Calculated properties

r2SCAN+rVV10 predicts that GdRbSe2 (R-3m, no. 166) has a Pugh's ratio B/G of 1.63, a speed of longitudinal sound waves of 3.69 km s⁻¹, a transverse sound velocity of 2.14 km s⁻¹, an average sound velocity of 2.38 km s⁻¹, a TD of 226 K and a minimum phonon thermal conductivity of 0.45 W/(m·K). r2SCAN+rVV10 predicts that CaLa5Se8 (I-4, no. 82) (remark: metallic, and in good metals electrons carry most of the heat) has a Pugh's ratio B/G of 2.08, a speed of longitudinal sound waves of 4.21 km s⁻¹, a transverse sound velocity of 2.28 km s⁻¹, an average sound velocity of 2.55 km s⁻¹, a TD of 255 K and a minimum phonon thermal conductivity of 0.55 W/(m·K). r2SCAN gives sillenite Bi12O20P (remark: metallic, and in good metals electrons carry most of the heat) a Pugh's ratio B/G of 1.94, a speed of longitudinal sound waves of 3.29 km s⁻¹, a transverse sound velocity of 1.82 km s⁻¹, an average sound velocity of 2.02 km s⁻¹, a TD of 238 K and a minimum phonon thermal conductivity of 0.60 W/(m·K). r2SCAN gives Fe4HfSn (F-43m, no. 216) (remark: metallic, and in good metals electrons carry most of the heat) a Pugh's ratio B/G of 1.42, a speed of longitudinal sound waves of 4.04 km s⁻¹, a transverse sound velocity of 2.43 km s⁻¹, an average sound velocity of 2.69 km s⁻¹, a TD of 327 K and a minimum phonon thermal conductivity of 0.83 W/(m·K). r2SCAN gives SrCaAl4O8 (Imm2) a Pugh's ratio B/G of 1.79, a speed of longitudinal sound waves of 7.05 km s⁻¹, a transverse sound velocity of 3.99 km s⁻¹, an average sound velocity of 4.43 km s⁻¹, a TD of 566 K and a minimum phonon thermal conductivity of 1.5 W/(m·K). r2SCAN gives CaGa3Pd4Sr2 (P-4m2, no. 115) (remark: metallic, and in good metals electrons carry most of the heat) a Pugh's ratio B/G of 3.82, a speed of longitudinal sound waves of 3.79 km s⁻¹, a transverse sound velocity of 1.67 km s⁻¹, an average sound velocity of 1.88 km s⁻¹, a TD of 202 K and a minimum phonon thermal conductivity of 0.51 W/(m·K). r2SCAN gives AsCaGa (Pnma, no. 62) (remark: metallic, and in good metals electrons carry most of the heat) a Pugh's ratio B/G of 1.77, a speed of longitudinal sound waves of 4.53 km s⁻¹, a transverse sound velocity of 2.57 km s⁻¹, an average sound velocity of 2.86 km s⁻¹, a TD of 298 K and a minimum phonon thermal conductivity of 0.66 W/(m·K). r2SCAN+rVV10 gives Ag2BaP2Sr (P-3m1, no. 164) a Pugh's ratio B/G of 1.55, a speed of longitudinal sound waves of 4.47 km s⁻¹, a transverse sound velocity of 2.63 km s⁻¹, an average sound velocity of 2.92 km s⁻¹, a TD of 300 K and a minimum phonon thermal conductivity of 0.65 W/(m·K). r2SCAN gives Ti2Ge3 (Cmce) (remark: metallic, and in good metals electrons carry most of the heat) a Pugh's ratio B/G of 1.95, a speed of longitudinal sound waves of 5.62 km s⁻¹, a transverse sound velocity of 3.10 km s⁻¹, an average sound velocity of 3.46 km s⁻¹, a TD of 402 K and a minimum phonon thermal conductivity of 1.0 W/(m·K). r2SCAN predicts that Rh7Sn3 (C2/m) (remark: metallic, and in good metals electrons carry most of the heat) has a Pugh's ratio B/G of 2.50, a speed of longitudinal sound waves of 5.26 km s⁻¹, a transverse sound velocity of 2.69 km s⁻¹, an average sound velocity of 3.01 km s⁻¹, a TD of 360 K and a minimum phonon thermal conductivity of 0.95 W/(m·K). r2SCAN predicts that GaMn3Pd12 (P4/mmm, no. 123) (remark: metallic, and in good metals electrons carry most of the heat) has a Pugh's ratio B/G of 3.30, a speed of longitudinal sound waves of 4.67 km s⁻¹, a transverse sound velocity of 2.17 km s⁻¹, an average sound velocity of 2.44 km s⁻¹, a TD of 296 K and a minimum phonon thermal conductivity of 0.83 W/(m·K). r2SCAN gives Ca3Rh8Sr (R3m, no. 160) (remark: metallic, and in good metals electrons carry most of the heat) a Pugh's ratio B/G of 2.84, a speed of longitudinal sound waves of 4.92 km s⁻¹, a transverse sound velocity of 2.41 km s⁻¹, an average sound velocity of 2.70 km s⁻¹, a TD of 307 K and a minimum phonon thermal conductivity of 0.79 W/(m·K). r2SCAN predicts that NaSr3Y(PO4)3F (P-3) has a Pugh's ratio B/G of 2.02, a speed of longitudinal sound waves of 5.81 km s⁻¹, a transverse sound velocity of 3.17 km s⁻¹, an average sound velocity of 3.54 km s⁻¹, a TD of 445 K and a minimum phonon thermal conductivity of 1.2 W/(m·K). r2SCAN predicts that Pt7Sc4Si2 (Pbam, no. 55) (remark: metallic, and in good metals electrons carry most of the heat) has a Pugh's ratio B/G of 2.37, a speed of longitudinal sound waves of 4.70 km s⁻¹, a transverse sound velocity of 2.44 km s⁻¹, an average sound velocity of 2.73 km s⁻¹, a TD of 321 K and a minimum phonon thermal conductivity of 0.83 W/(m·K). r2SCAN+rVV10 predicts that AgTiPS5 (P-1) has a Pugh's ratio B/G of 2.07, a speed of longitudinal sound waves of 3.32 km s⁻¹, a transverse sound velocity of 1.80 km s⁻¹, an average sound velocity of 2.01 km s⁻¹, a TD of 212 K and a minimum phonon thermal conductivity of 0.48 W/(m·K). r2SCAN gives NbIr8 (I4/mmm) (remark: metallic, and in good metals electrons carry most of the heat) a Pugh's ratio B/G of 1.63, a speed of longitudinal sound waves of 5.58 km s⁻¹, a transverse sound velocity of 3.24 km s⁻¹, an average sound velocity of 3.59 km s⁻¹, a TD of 438 K and a minimum phonon thermal conductivity of 1.1 W/(m·K). r2SCAN+rVV10 predicts that La2AsS (P4/mmm) (remark: metallic, and in good metals electrons carry most of the heat) has a Pugh's ratio B/G of 1.73, a speed of longitudinal sound waves of 4.90 km s⁻¹, a transverse sound velocity of 2.80 km s⁻¹, an average sound velocity of 3.11 km s⁻¹, a TD of 307 K and a minimum phonon thermal conductivity of 0.64 W/(m·K). r2SCAN gives Ag2SiP2 (I-42d) a Pugh's ratio B/G of 2.30, a speed of longitudinal sound waves of 5.19 km s⁻¹, a transverse sound velocity of 2.72 km s⁻¹, an average sound velocity of 3.05 km s⁻¹, a TD of 344 K and a minimum phonon thermal conductivity of 0.85 W/(m·K). r2SCAN gives BaO6Te2 (Cmcm, no. 63) a Pugh's ratio B/G of 2.27, a speed of longitudinal sound waves of 4.74 km s⁻¹, a transverse sound velocity of 2.50 km s⁻¹, an average sound velocity of 2.80 km s⁻¹, a TD of 340 K and a minimum phonon thermal conductivity of 0.90 W/(m·K). r2SCAN gives B2CSc (Pbam, no. 55) (remark: metallic, and in good metals electrons carry most of the heat) a Pugh's ratio B/G of 1.23, a speed of longitudinal sound waves of 10.9 km s⁻¹, a transverse sound velocity of 6.83 km s⁻¹, an average sound velocity of 7.52 km s⁻¹, a TD of 1065 K and a minimum phonon thermal conductivity of 3.1 W/(m·K). r2SCAN gives Mg3NPt (Pm-3m, no. 221) (remark: metallic, and in good metals electrons carry most of the heat) a Pugh's ratio B/G of 1.70, a speed of longitudinal sound waves of 5.42 km s⁻¹, a transverse sound velocity of 3.12 km s⁻¹, an average sound velocity of 3.46 km s⁻¹, a TD of 423 K and a minimum phonon thermal conductivity of 1.1 W/(m·K). r2SCAN predicts that O6RhSmSr3 (R-3c, no. 167) has a Pugh's ratio B/G of 1.85, a speed of longitudinal sound waves of 5.59 km s⁻¹, a transverse sound velocity of 3.14 km s⁻¹, an average sound velocity of 3.49 km s⁻¹, a TD of 426 K and a minimum phonon thermal conductivity of 1.1 W/(m·K). r2SCAN gives Au6CaMg (Pmm2, no. 25) (remark: metallic, and in good metals electrons carry most of the heat) a Pugh's ratio B/G of 4.23, a speed of longitudinal sound waves of 3.12 km s⁻¹, a transverse sound velocity of 1.32 km s⁻¹, an average sound velocity of 1.49 km s⁻¹, a TD of 168 K and a minimum phonon thermal conductivity of 0.46 W/(m·K). r2SCAN gives AgBiTi4 (Cmmm, no. 65) (remark: metallic, and in good metals electrons carry most of the heat) a Pugh's ratio B/G of 2.46, a speed of longitudinal sound waves of 4.61 km s⁻¹, a transverse sound velocity of 2.37 km s⁻¹, an average sound velocity of 2.65 km s⁻¹, a TD of 298 K and a minimum phonon thermal conductivity of 0.74 W/(m·K). r2SCAN gives Pr4S12Si3 (R3c, no. 161) a Pugh's ratio B/G of 2.88, a speed of longitudinal sound waves of 4.65 km s⁻¹, a transverse sound velocity of 2.27 km s⁻¹, an average sound velocity of 2.55 km s⁻¹, a TD of 268 K and a minimum phonon thermal conductivity of 0.64 W/(m·K). r2SCAN+rVV10 gives BaAg2SiSe2S2 (C2) a Pugh's ratio B/G of 2.53, a speed of longitudinal sound waves of 3.72 km s⁻¹, a transverse sound velocity of 1.89 km s⁻¹, an average sound velocity of 2.12 km s⁻¹, a TD of 218 K and a minimum phonon thermal conductivity of 0.50 W/(m·K). r2SCAN+rVV10 gives AuBa8N2 (C2/m, no. 12) (remark: metallic, and in good metals electrons carry most of the heat) a Pugh's ratio B/G of 2.27, a speed of longitudinal sound waves of 1.80 km s⁻¹, a transverse sound velocity of 0.95 km s⁻¹, an average sound velocity of 1.06 km s⁻¹, a TD of 85 K and a minimum phonon thermal conductivity of 0.15 W/(m·K). r2SCAN+rVV10 predicts that C18H22N2O6 (C2, no. 5) has a Pugh's ratio B/G of 2.58, a speed of longitudinal sound waves of 3.64 km s⁻¹, a transverse sound velocity of 1.84 km s⁻¹, an average sound velocity of 2.06 km s⁻¹, a TD of 295 K and a minimum phonon thermal conductivity of 0.94 W/(m·K). r2SCAN predicts that Ga2WZr6 (P-62m, no. 189) (remark: metallic, and in good metals electrons carry most of the heat) has a Pugh's ratio B/G of 2.72, a speed of longitudinal sound waves of 4.65 km s⁻¹, a transverse sound velocity of 2.31 km s⁻¹, an average sound velocity of 2.59 km s⁻¹, a TD of 280 K and a minimum phonon thermal conductivity of 0.68 W/(m·K). r2SCAN gives Ti4Ni4Ge7 (I4/mmm) (remark: metallic, and in good metals electrons carry most of the heat) a Pugh's ratio B/G of 1.85, a speed of longitudinal sound waves of 6.09 km s⁻¹, a transverse sound velocity of 3.42 km s⁻¹, an average sound velocity of 3.80 km s⁻¹, a TD of 470 K and a minimum phonon thermal conductivity of 1.2 W/(m·K). r2SCAN gives CaGe4Rh4Y (P4/mmm, no. 123) (remark: metallic, and in good metals electrons carry most of the heat) a Pugh's ratio B/G of 1.91, a speed of longitudinal sound waves of 5.28 km s⁻¹, a transverse sound velocity of 2.93 km s⁻¹, an average sound velocity of 3.27 km s⁻¹, a TD of 374 K and a minimum phonon thermal conductivity of 0.92 W/(m·K). r2SCAN predicts that GaGeHf (Cmcm, no. 63) (remark: metallic, and in good metals electrons carry most of the heat) has a Pugh's ratio B/G of 1.55, a speed of longitudinal sound waves of 4.68 km s⁻¹, a transverse sound velocity of 2.75 km s⁻¹, an average sound velocity of 3.05 km s⁻¹, a TD of 349 K and a minimum phonon thermal conductivity of 0.84 W/(m·K).